Formula; Space group; Case; Method; Result
tetragonal HfZr5Si4; #83; -; r²SCAN; net moment 0.0 μB/atom
monoclinic K2Ti4O9 (potassium tetratitanate); #12; (001) surface; r²SCAN; surface energy 0.6 J/m2
Pu6TaO12; R-3; -; r²SCAN; energy of formation -3.5 eV/atom
orthorhombic Sm2RhGe3(113) surface; #69; -; r²SCAN; surface energy 1.2 J/m2